First-principles data

r2SCAN meta-GGA predicts that TaV2Pt (Ama2) has a Ta 5d electron count per atom (filled states) of 4.1, an occupied Ta 5d band centre relative to EF of -2.68 eV, a V 3d electron count per atom (filled states) of 3.9, an occupied V 3d band centre relative to EF of -1.72 eV, a Pt 5d electron count per atom (filled states) of 8.7 and an occupied Pt 5d band centre relative to EF of -4.72 eV.